Computed values

Calculations on the (11-20) surface of GaAl$_3$N$_3$P (P3m1, #156) (6.6 Å film) with DFT (PBE) yield a mean distance to the nearest neighbour of 1.908 Å, a distance between the film's outermost nuclei of 6.449 Å and a shortest distance between two atoms of 1.791 Å.